First-principles data

Q: What does r2SCAN+rVV10 give for ClCuSeTe (P2₁/c)?
A: The mean on site force constant (Cu) is 70 N/m, the mean on site force constant (Te) is 126 N/m, the mean on site force constant (Se) is 116 N/m and the mean on site force constant (Cl) is 63 N/m.